formula; space group; method; remark; energy of mixing from SrTiO3 and CaTiO3 in the I4/mcm structure [meV/atom]
strontium calcium titanium oxide (SrCaTi₂O₆); I4̄2m, no. 121; rSCAN; doubtful: it includes the strain energy of another functional's geometry; 7.794